Simulation summary

With transition-state theory on r2SCAN+rVV10, we obtain for the reaction Mo(C6H6)2 → C12H11Mo* + H* (by C-H scission) at a full inhibitor layer of butanethiol (bound by BuSH → C4H9* + S* + ½ H2; 2.7 per nm²) on clean (110) surface of tungsten (lateral cell area 1.48 nm², under 10 Pa of gas) (remark: not checked against measurements; from a constrained structure, not a true saddle; the inhibitors move aside, over an unknown barrier; the top may be a constrained point on the way into the layer; the true top may be higher; with estimated vibrations) a Arrhenius activation energy of the reaction from the adsorbed state (250 °C) of 1.89 eV, a log10 of the prefactor of the reaction from the adsorbed state in s⁻¹ (250 °C) of 11.9, a log10 of the rate constant of the reaction from the adsorbed state in s⁻¹ (250 °C) of -6.3 and a log10 of the reverse rate constant in s⁻¹ (250 °C) of -1.6.